Compound & Theory & Remark & Work function of the parted electrode [eV] & Unrelaxed work of separation [J/m²] \\
\hline
Al3Sc in contact with HfO2 & r²SCAN & a learned potential made the glass & 3.40 & 2.38 \\